1. BeCdSn2Sb4 [I-4]: PET-OMAD-S (machine-learned potential) lowest optical phonon at the zone centre (negative if imaginary) 43.57 cm⁻¹
2. tetragonal GaAl₂PAs₂ [I4̄m2, No. 119]: r2SCAN mean electron effective mass 0.34 m_e
3. tetragonal AgInAt₄ [I4̄, No. 82], +1.6% biaxial strain in the (001) plane, other dimensions held: r2SCAN mean distance to the nearest neighbour 2.866 Å, shortest distance from In to its first shell of neighbours 2.852 Å, longest distance from In to its first shell of neighbours 2.852 Å
4. tetragonal NaGaO₂ [I4̄2d, No. 122]: r2SCAN formation energy -2.08 eV/atom